Simulation summary

At the DFT-HSE06 level, Ni3CoFe(100) surface (I4mm, no. 107) (6.1-Å-thick slab) (remark: doubtful: it includes the strain energy of another functional's geometry) shows a surface energy per unit area of 1.8 J m⁻². At the SOGGA level, RhRu5 (P-6m2, no. 187) shows a computed bandgap energy of 0.0 eV. At the r2SCAN-L level, a neutral vacancy on the Ni sublattice (VNi) in Ni4Hf3Si4 (Immm, no. 71) (33-atom supercell, elemental reference states) (remark: doubtful: it includes the strain energy of another functional's geometry) shows a formation energy of 1.9 eV. At the DFT-r2SCAN level, ZnCuRbS2 (Cmme, no. 67) (remark: doubtful) shows a hole effective mass (harmonic mean over directions) of 1.102 m₀.